DFT results

Formula; Space group; Theory; Remark; Mean electron effective mass [electron masses]
BiAsSb2S2Te4; Cm, #8; PBE+D3(BJ); doubtful: the gap is so narrow that the bands may be inverted; 0.31
HfGeSi4N8; Pm, #6; optB86b-vdW; doubtful; 0.84
Y2ScAlN4; Cm, #8; DFT-PBEsol; doubtful; 0.69
SnSi3O8; P2, #3; DFT-PBEsol; -; 0.36
K2TeO3; P-3, #147; DFT-PBE; -; 1.17
Bi4Sb4Se6Te5S; Pm, #6; PBEsol+D3; -; 0.18
Ca2AsBr; P3m1, #156; DFT-PBE; doubtful; 0.74
Ga2TeSe; R3m, #160; optB88-vdW; doubtful: the gap is so narrow that the bands may be inverted; 0.07